Calculations on monoclinic Bi2Hf5S13 (space group P2/m, monoclinic) with r2SCAN+rVV10 yield a calculated minimum direct band gap of 1.25 eV.
With r2SCAN+U, we obtain for tetragonal Mn9O8Cl2 (space group P-4m2, tetragonal) a calculated minimum direct band gap of 1.01 eV.
Calculations on monoclinic CsB2F7 (space group Pc, monoclinic) with r2SCAN0 yield a calculated minimum direct band gap of 11.64 eV, a mass per unit volume of 2.86 g/cm³ and an energy above the lowest-energy combination of other phases of -5 meV/atom.
With r2SCAN+U, we obtain for monoclinic CsCrF3 (space group C2/c, monoclinic) a calculated minimum direct band gap of 2.88 eV.